{"compound": "Ba2Sr2SeSTe2", "space_group": "Pmm2", "system": "1 + 1 superlattice", "method": "WC", "calculated band gap Eg [eV]": 1.6}
{"compound": "monoclinic Ge₂Ni₂PdPt", "space_group": "P2₁/m", "system": "2:2 superlattice", "method": "PBEsol", "calculated band gap Eg [eV]": 0.0}
{"compound": "tetragonal Cu₂P₂SiSnZr₂", "space_group": "P4̄m2", "method": "MS1", "calculated band gap Eg [eV]": 0.0}
{"compound": "rhombohedral Cl₆GeLiNaPb", "space_group": "R3", "method": "PBEsol", "calculated band gap Eg [eV]": 3.2}
{"compound": "YSiGe", "space_group": "P2/c", "system": "2 + 2 superlattice", "method": "HSE12s", "calculated band gap Eg [eV]": 0.0}
{"compound": "tetragonal GeHfO₈Zr₂", "space_group": "I4̄", "system": "1:1 superlattice", "method": "HSE06", "calculated band gap Eg [eV]": 5.9}
{"compound": "rhombohedral CdHgSe₂", "space_group": "R3̄m", "method": "r2SCAN+rVV10", "calculated band gap Eg [eV]": 0.0}
{"compound": "orthorhombic Al₂Pt₂Rh", "space_group": "Cmmm", "method": "HSE06", "calculated band gap Eg [eV]": 0.0}
{"compound": "tetragonal Si₄TaV", "space_group": "P4/nmm", "system": "2:2 superlattice", "method": "r²SCAN", "calculated band gap Eg [eV]": 0.0}
{"compound": "orthorhombic AuCaZn", "space_group": "Pnma", "method": "r²SCAN", "calculated band gap Eg [eV]": 0.0}
{"compound": "At₂Pb", "system": "isolated sheet, bilayer, one layer rotated by 180°, At directly above Pb", "method": "HISS+SOC", "calculated band gap Eg [eV]": 1.2}
{"compound": "orthorhombic BrCaCl", "space_group": "Cmmm", "system": "1:1 superlattice", "method": "LDA", "calculated band gap Eg [eV]": 4.6}
{"compound": "tetragonal CoW₄", "space_group": "I4/m", "method": "PBEsol+DMFT", "calculated band gap Eg [eV]": 0.0}
{"compound": "PbSnSe2", "system": "sheet", "method": "HSE06", "calculated band gap Eg [eV]": 1.2}
{"compound": "trigonal CuMnNaTe₂", "space_group": "P3m1", "method": "HSE06", "calculated band gap Eg [eV]": 1.7}
{"compound": "orthorhombic AuLaNi₂Y", "space_group": "Pmma", "system": "2:2 superlattice", "method": "r²SCAN", "calculated band gap Eg [eV]": 0.0}
{"compound": "zinc-blende BP", "space_group": "F-43m", "method": "mBJ", "calculated band gap Eg [eV]": 2.1, "experimental value": "band gap = 2.0 eV (298 K)"}
{"compound": "tetragonal AuSc₂Tl", "space_group": "P4/mmm", "method": "HSE06", "calculated band gap Eg [eV]": 0.0}
{"compound": "ZrSeHI", "system": "sheet, two layers, turned 180°, Se over H", "method": "HSEsol", "calculated band gap Eg [eV]": 0.9}
{"compound": "Nb2S3", "space_group": "P21/m", "method": "HSE06", "calculated band gap Eg [eV]": 0.0}
{"compound": "orthorhombic As₄LaSc₃", "space_group": "Cmmm", "method": "BEEF-vdW", "calculated band gap Eg [eV]": 0.0}
{"compound": "orthorhombic Ge₈HfTi₂Zr", "space_group": "Pmm2", "system": "2:2 superlattice", "method": "r²SCAN", "calculated band gap Eg [eV]": 0.0}
{"compound": "rhombohedral GeO₄SiV₂", "space_group": "R3̄m", "system": "1:1 superlattice", "method": "r²SCAN", "calculated band gap Eg [eV]": 0.0}
{"compound": "HgSe₂Sn", "system": "isolated sheet, two monolayers in the same orientation, selenium above selenium", "method": "HSE06+D3(BJ)", "calculated band gap Eg [eV]": 0.3}
{"compound": "orthorhombic AuPdSn₈", "space_group": "C222", "system": "1:1 superlattice", "method": "HSE06", "calculated band gap Eg [eV]": 0.0}
{"compound": "tetragonal Au₂HfNi₂Si₄Zr", "space_group": "P4̄m2", "system": "2:2 superlattice", "method": "HSE06", "calculated band gap Eg [eV]": 0.0}
{"compound": "IrPtAl2", "space_group": "Fm-3m", "system": "1 + 1 superlattice", "method": "v2-sregTM", "calculated band gap Eg [eV]": 0.0}
{"compound": "orthorhombic Cu₃FeS₂Se₂", "space_group": "Cmm2", "system": "1:1 superlattice", "method": "PBEsol+DMFT", "calculated band gap Eg [eV]": 0.0}
{"compound": "Ti2TaNbBi2", "space_group": "P21/m", "system": "2 + 2 superlattice", "method": "HSE06", "calculated band gap Eg [eV]": 0.0}
{"compound": "trigonal FeMnP₄W₂", "space_group": "P3̄m1", "system": "1:1 superlattice", "method": "TASK", "calculated band gap Eg [eV]": 0.0}
{"compound": "rock-salt KBr", "space_group": "Fm-3m", "method": "GW (G0W0 from PBE)", "calculated band gap Eg [eV]": 7.2, "experimental value": "band gap = 7.5 eV (rock-salt, approximate)"}
{"compound": "rhombohedral CuHgMn₂Zn₆Zr₂", "space_group": "R3m", "system": "1:1 superlattice", "method": "HSE06", "calculated band gap Eg [eV]": 0.0}